DFT results

Compound & System & Method & Remark & ΔE_ads for the molecularly adsorbed state (negative = stable) [eV] \\
\hline
amorphous SiO₂ film surface with an areal OH density of 4.1/nm² & (cyclopentadienyl)tris(dimethylamido)hafnium adsorbed on a full inhibitor layer of butyltrihydroxysilane (bound by Si(nBu)(OH)3 + H* → SiC4H11O2* + H2O; 2.8 per nm²), less one molecule per cell,, in-plane cell area 1.45 nm² & ωB97M-V//r2SCAN+rVV10 & not checked against measurements; a better pose may have been missed; one patch of a glass that a learned potential made; the slab has a lower form & -0.95 \\
bare W(110) slab & (diethylamino)trimethylsilane adsorbed, in-plane cell area 1.13 nm² & rev-vdW-DF2//r2SCAN+rVV10 & this method missed its lab check on desorption & -0.91 \\
amorphous Al₂O₃ film surface with an areal OH density of 7.2/nm² & MoCl5 adsorbed on a full inhibitor layer of isopropanol (bound by iPrOH + OH* → C3H7O* + H2O; 3.6 per nm²), less one molecule per cell,, in-plane cell area 1.11 nm² & r2SCAN+rVV10 & not checked against measurements; one patch of a glass that a learned potential made; the slab has a lower form & -1.01 \\
β-Si₃N₄(0001) with 6.0 OH/nm² and 6.0 NH/nm² & bis(ethylcyclopentadienyl)ruthenium adsorbed on a full inhibitor layer of (dimethylamino)trimethylsilane (bound by SiMe3(NMe2) + H* → SiC3H9* + C2H7N; 2.0 per nm²), less one molecule per cell,, in-plane cell area 1.50 nm² & ωB97M-V//r2SCAN+rVV10 & not checked against measurements; the slab has a lower form & -1.24 \\
bare Ru(0001) slab & pentakis(dimethylamido)tantalum adsorbed on a full inhibitor layer of aniline (bound by aniline → C6H6N* + ½ H2; 1.9 per nm²), in-plane cell area 1.57 nm² & rev-vdW-DF2//r2SCAN+rVV10 & not checked against measurements & -0.91 \\